## Na2ThBr5Cl (Cm, No. 8)
HSE06+D3(BJ) results
theoretical E_g: 5.5 eV

## In5PAs2Sb2 (Imm2, No. 44), +3.6% shear strain between [100] and [001]
HSE06 results
theoretical E_g: 0.3 eV

## TaPt2 (Cmcm)
optB86b-vdW results
theoretical E_g: 0.0 eV

## MgAl2Se4 (I-42m), +3% biaxial strain in the (001) plane, other dimensions held
DD-r2SCANH results
theoretical E_g: 3.6 eV

## RbNaLi2Se2 (P4mm, No. 99)
HSE06 results
theoretical E_g: 2.9 eV

## HfZr2TiO8 (Pm), +1% biaxial strain in the (001) plane
r2SCAN results
theoretical E_g: 3.8 eV

## Al3BP3Sb (Pmm2, No. 25)
HSE03+SOC results
theoretical E_g: 0.0 eV

## WMoRu5Ir (Amm2, No. 38)
PBEsol+DMFT results
theoretical E_g: 0.0 eV